Computed values

Compound & Symmetry & Case & Theory & Remark & Result \\
\hline
monoclinic HfO2 & P21/c & Ta on Hf's site next to interstitial H, charge -1, spin 1/2, about C1 symmetry, nucleus: O with 2 Hf at 2.01 to 2.09 Å, 1 Ta at 2.09 Å and 1 H at 2.14 Å, 2.09 Å from the atom with the most spin & HSE06 & - & isotropic ¹⁷O HFCC 2.83 MHz; axial component of the ¹⁷O hyperfine tensor, (A∥ − A$_{iso}$)/2 -4.15 MHz; oxygen-17 quadrupole coupling constant (QCC) -2.03 MHz; EFG asymmetry parameter η 0.78; ∫(ρ↑ − ρ↓) dV over the atom's Voronoi cell 0.039 electrons; site-projected net spin of p character (PAW sphere) 0.007 electrons \\
HZO & #7 & Al–H defect pair ($\mathrm{Al_{Zr}}$–$\mathrm{H_{i}}$), polar orthorhombic phase, Hf and Zr in alternate (001) planes, charge +1, spin 1/2, about C1 symmetry, nucleus: O with 2 Zr at 2.09 to 2.21 Å, 1 Hf at 2.19 Å and 1 O at 2.28 Å, 2.28 Å from the atom with the most spin & DD-PBE0 on HSE06 geometries & a lower, rearranged state exists & isotropic ¹⁷O HFCC -51.4 MHz; axial component of the ¹⁷O hyperfine tensor, (A∥ − A$_{iso}$)/2 -55.8 MHz; oxygen-17 quadrupole coupling constant (QCC) -4.62 MHz; ∫(ρ↑ − ρ↓) dV over the atom's Voronoi cell 0.342 electrons \\
α-alumina & - & Zn–Zn defect pair ($\mathrm{Zn_{Al}}$–$\mathrm{Zn_{Al}}$), charge +1, spin 3/2, about C1 symmetry, nucleus: O with 3 Al at 1.85 to 1.97 Å and 1 Zn at 2.07 Å, 2.69 Å from the atom with the most spin & HSE06 & the ground state is unsure & isotropic ¹⁷O HFCC -8.93 MHz; axial component of the ¹⁷O hyperfine tensor, (A∥ − A$_{iso}$)/2 -11.7 MHz; oxygen-17 quadrupole coupling constant (QCC) -4.01 MHz; EFG asymmetry parameter η 0.81; ∫(ρ↑ − ρ↓) dV over the atom's Voronoi cell 0.212 electrons; N$_s$↑ − N$_s$↓ in the atom's PAW sphere 0.005 electrons \\
monoclinic ZrO2 & P21/c & Nb on Zr's site next to Sr on Zr's site, charge -2, spin 1/2, about C1 symmetry, nucleus: O with 1 Nb at 1.94 Å, 1 Zr at 1.99 Å and 1 Sr at 2.29 Å, 1.94 Å from the atom with the most spin & PBEsol on HSE06 geometries & - & isotropic ¹⁷O HFCC 1.63 MHz; axial component of the ¹⁷O hyperfine tensor, (A∥ − A$_{iso}$)/2 -1.59 MHz; oxygen-17 quadrupole coupling constant (QCC) 2.22 MHz; ∫(ρ↑ − ρ↓) dV over the atom's Voronoi cell 0.010 electrons \\
beta-Ga2O3 & C2/m & Ag on Ga's site, charge 0, spin 1, on the Ga site with 6 O at a mean 2.00 Å, about Cs symmetry, nucleus: O with 2 Ga at 1.83 to 1.93 Å and 1 Ag at 2.11 Å, 2.11 Å from the atom with the most spin, mean of 2 alike & HSE06 & - & isotropic ¹⁷O HFCC -34.4 MHz; axial component of the ¹⁷O hyperfine tensor, (A∥ − A$_{iso}$)/2 -19.6 MHz; oxygen-17 quadrupole coupling constant (QCC) 6.12 MHz; EFG asymmetry parameter η 0.35; ∫(ρ↑ − ρ↓) dV over the atom's Voronoi cell 0.229 electrons; N$_s$↑ − N$_s$↓ in the atom's PAW sphere 0.010 electrons \\
cubic yttrium oxide & - & F–vacancy defect pair ($\mathrm{F_{O}}$–$\mathrm{V_{Y}}$), charge -1, spin 1/2, on the Y site with 6 O at a mean 2.28 Å, about C1 symmetry, nucleus: O with 3 Y at 2.28 to 2.40 Å, with the most spin & r²SCAN on HSE06 geometries & this charge is never the stable one; in a test radical the isotropic part was over 25% off the all-electron value & isotropic ¹⁷O HFCC -85.2 MHz; axial component of the ¹⁷O hyperfine tensor, (A∥ − A$_{iso}$)/2 -114 MHz \\
rutile germanium dioxide & #136 & vacancy–vacancy defect pair ($\mathrm{V_{O}}$–$\mathrm{V_{O}}$), charge +1, spin 1/2, about C2h symmetry, nucleus: O with 3 Ge at 1.85 to 1.95 Å, 3.42 Å from the atom with the most spin, mean of 4 alike & DD-PBE0 on HSE06 geometries & - & isotropic ¹⁷O HFCC -2.02 MHz; axial component of the ¹⁷O hyperfine tensor, (A∥ − A$_{iso}$)/2 -0.39 MHz; oxygen-17 quadrupole coupling constant (QCC) 7.44 MHz; ∫(ρ↑ − ρ↓) dV over the atom's Voronoi cell 0.002 electrons \\
MgO & Fm-3m & Ti on Mg's site next to a vacancy of Mg, charge -1, spin 1/2, about Cs symmetry, nucleus: O with 1 Ti at 1.95 Å and 4 Mg at 2.01 to 2.15 Å, 1.95 Å from the atom with the most spin & DD-PBE0 on HSE06 geometries & - & isotropic ¹⁷O HFCC 3.50 MHz; axial component of the ¹⁷O hyperfine tensor, (A∥ − A$_{iso}$)/2 -0.90 MHz; oxygen-17 quadrupole coupling constant (QCC) 1.44 MHz; ∫(ρ↑ − ρ↓) dV over the atom's Voronoi cell -0.002 electrons \\